{"compound": "Pd₅CdSe", "space_group": "P4/mmm, No. 123", "system": "r2SCAN structure", "method": "HSE06", "areal ballistic conductance for transport normal to the (001) plane [×10¹⁵ S/m²]": 0.261, "areal ballistic conductance for transport normal to the (100) plane [×10¹⁵ S/m²]": 0.275, "areal ballistic conductance for transport normal to the (110) plane [×10¹⁵ S/m²]": 0.280, "areal ballistic conductance for transport normal to the (101) plane [×10¹⁵ S/m²]": 0.291, "areal ballistic conductance for transport normal to the (111) plane [×10¹⁵ S/m²]": 0.283}
{"compound": "monoclinic hafnium(IV) oxide", "system": "selenium incorporated on the oxygen sublattice, on the O site with 3 Hf neighbours at a mean 2.08 Å, net spin 0 μB at charge +4 and 1 μB at charge +3, in a metastable form at charge +4", "method": "DD-r²SCAN", "remark": "it has rearranged away from the named sites; one charge is never the lowest (negative U); the host also self-traps holes; such values missed their lab check", "classical (Franck-Condon) emission energy for radiative hole capture at charge +3 [eV]": 0.22, "vertical optical ionization energy, hole to the valence band, initial charge state +4 [eV]": 4.14}
{"compound": "a 5-atom Sb cluster on α-cristobalite SiO2(101) with 4.9 single silanols per nm²", "system": "lowest form found, unreacted with the surface", "method": "PBEsol", "remark": "the same calculation in r2SCAN+rVV10 missed its lab check", "average adatom–adatom binding energy per atom of the cluster, isolated-adatom reference (positive = attractive) [eV]": 2.46, "E_detach (one atom to an isolated adatom) [eV]": 1.78, "cohesive energy per atom of the adsorbed cluster, including its bonding to the surface, vs. free atoms (positive = bound) [eV]": 2.50, "binding energy relative to separate adsorbed clusters of 3 and 2 atoms (positive if bound) [eV]": 2.52}
{"compound": "indium gallium zinc oxide (InGaZnO₄)", "space_group": "P2/m, No. 10", "system": "rhodium incorporated on the gallium sublattice, with its cations ordered, net spin 1 μB at charge +1 and 2 μB at charge 0", "method": "r²SCAN + one-dimensional multiphonon theory with HSE06 coupling", "remark": "such values missed their lab check badly, and real capture can be far faster", "σn (direct multiphonon, 300 K, q = +1) [cm²]": 1.9e-14, "hole capture cross section by direct multiphonon emission at 300 K for the defect in charge state 0 [cm²]": 9e-17}
{"compound": "gaseous FeO⁺", "system": "sextet, cation of: iron monoxide", "method": "ωB97M-V//ωB97X-D3(BJ)", "remark": "the quartet is spin-contaminated, so the true gap may differ much", "electronic spin-state splitting E_quartet − E_sextet [eV]": 0.17}
{"compound": "hydroxylated anatase TiO₂ (001) facet with 4.7 singly coordinated OH groups per nm²", "system": "surface Ti atom (bonded to 5 O, and to O of the adsorbate; 1.5 Å below the adsorbate-free surface's top heavy atom) beside the adsorbed product of the step O-Ti(OiPr)3* + H2O → O-Ti(OH)(OiPr)2* + iPrOH (earlier: Ti(OiPr)4 binds at O-H and loses OiPr as iPrOH), coverage 0.78 per nm²", "method": "PBEsol ΔSCF on r²SCAN+rVV10 geometries", "remark": "its lab check passed, but had no case like this; the real surface's full reconstruction is left out; the product may have lower forms; less sure for a transition metal in a compound", "Ti 2p3/2 chemical shift referenced to the substrate's own Ti 2p3/2 line [eV]": -0.21}
{"compound": "Σ27 (552)[1-10] symmetric tilt grain boundary in CsCl-type RuAl", "method": "r2SCAN", "closest Al-Al approach [Å]": 2.52, "min. Al-Ru interatomic distance, d_min [Å]": 2.32, "closest Ru-Ru approach [Å]": 2.44}
{"compound": "Hf_Mo + H adatom pair in a suspended 2H-MoS₂ monolayer", "method": "HSE06", "charge state with the lowest formation energy at midgap EF [e]": -1, "largest stable q (signed) [e]": 0.00, "minimum stable defect charge q_min [e]": -1}